Simulation summary

- Sn₄S₂TeSe in Pm, monoclinic, +1.2% (001) biaxial strain: optB88-vdW (remark: doubtful: the k-points may have missed a band edge, or a crossing of bands) CBM effective mass 0.37 m0
- Cs₂CuBiF₆ in Fm3̄m, cubic: DFT-LDA CBM effective mass 0.93 m0
- Ga5Al3Se6S2 in P3m1, +2% biaxial strain in the (0001) plane: PBE+D3(BJ) CBM effective mass 0.17 m0
- Ge₂BiAsTe₅ in P3m1, trigonal: rev-vdW-DF2 CBM effective mass 0.10 m0
- ordered Sc₀.₆In₀.₄N in R3̄m, rhombohedral, under uniaxial strain of +2% in the [0001] direction, other dimensions fixed: vdW-DF-C09 CBM effective mass 0.36 m0
- ordered GaP₀.₈As₀.₂ in R3m, rhombohedral: DFT (PBEsol) (remark: doubtful) CBM effective mass 0.32 m0
- Ga2CS in P3m1: DFT (PBEsol) (remark: doubtful) CBM effective mass 0.38 m0
- Mg₅HgSTe₅ in Cm, monoclinic: GLLB-SC CBM effective mass 0.22 m0
- LiBiWO₆ in Imma, orthorhombic: DFT (PBEsol) CBM effective mass 0.82 m0
- SrHfO₃ in Imma, orthorhombic: DFT (PBEsol) CBM effective mass 0.58 m0
- Pb₃ZrTi₂O₉ in Cmmm, orthorhombic: LDA+U (remark: doubtful) CBM effective mass 0.74 m0
- HfF₂I₂ in Cmmm, orthorhombic: vdW-DF-C09 CBM effective mass 1.10 m0
- HfSi2N4 in Pm, at 10 GPa: DFT (PBEsol) (remark: doubtful) CBM effective mass 0.82 m0
- Sc2GaAlS6 in R3: DFT (PBEsol) CBM effective mass 1.06 m0
- AlB₄N₅ in R3m, rhombohedral: WC CBM effective mass 0.51 m0
- PbCd₂SeTe₂ in Imm2, orthorhombic: PW91 CBM effective mass 0.35 m0
- GeSi₂ in I4̄m2, tetragonal, +1% uniaxial strain parallel to [001]: GLLB-SC CBM effective mass 0.28 m0
- CsKTeCl6 in F-43m, +3% biaxial strain in the (111) plane: DFT (PBE) (remark: doubtful) CBM effective mass 0.72 m0
- SrAl₂HfO₆ in R32, rhombohedral: r2SCAN meta-GGA CBM effective mass 0.73 m0
- ordered ZnS₀.₈Se₀.₂ in I4̄m2, tetragonal: optB88-vdW CBM effective mass 0.15 m0
- LiBiO3 in R-3: optB86b-vdW CBM effective mass 0.37 m0
- Ga2SeS in P63mc, +1.5% biaxial strain in the (0001) plane, other dimensions held: revPBE+D3 CBM effective mass 0.15 m0
- InGaAlN₃ in Imm2, orthorhombic, +1.2% (001) biaxial strain: DFT (PBEsol) CBM effective mass 0.15 m0
- paraelectric SbSI in Pnma, orthorhombic, +1.2% uniaxial strain parallel to [010]: r2SCAN+rVV10 CBM effective mass 0.36 m0